First-principles data

Formula  Space group  Theory  Ionization potential (IP) [eV]
rhombohedral C$_{3}$N$_{6}$Sc$_{2}$ (01-12) surface  R-3c  DFT-r2SCAN  6.62